Computed values

## gas-phase dissociative electron attachment e⁻ + Se(SMe)2 → Se(SMe) + SMe⁻
CCSD(T)//ωB97X-D3(BJ) results
remark: not checked against measurements
thermochemical threshold at 0 K: 0.31 eV

## gas-phase ion-pair dissociation e⁻ + WHCl3 → WHCl2⁺ + Cl⁻ + e⁻
PBE0-D3(BJ)//ωB97X-D3(BJ) results
remark: not checked against measurements
thermochemical threshold at 0 K: 8.89 eV

## gas-phase ion-pair formation e⁻ + SiMe2(NH2)2 → SiMe(NH2)2⁺ + CH3⁻ + e⁻
CCSD(T)//ωB97X-D3(BJ) results
remark: not checked against measurements
thermochemical threshold at 0 K: 9.34 eV

## electron ionization of gaseous CrBr with loss of a neutral bromine atom to leave Cr⁺ + 2e⁻
ωB97M-V//ωB97X-D3(BJ) results
remark: not checked against measurements; includes a large, rough spin-orbit shift
thermochemical threshold at 0 K: 10.04 eV